DFT results

TiWCo5RuAl4 (Pmmm) / BEEF-vdW (remark: doubtful: it includes the strain energy of another functional's geometry) / mixing enthalpy with respect to Pmmm TiWRu6Al4 and Pmmm TiWCo6Al4 21.80 meV/atom